1. Ag2MnSeO6 [R3]: DFT (r2SCAN) mass per unit volume 6.225 g/cm³, mean nearest-neighbor separation 1.933 Å, lattice parameter a 4.949 Å, length of lattice vector c 16.82 Å, mean bond length between the Se site and its 6 nearest neighbours 1.821 Å
2. ScTiRu6B [P4/nmm]: DFT (r2SCAN) E_form -0.31 eV atom⁻¹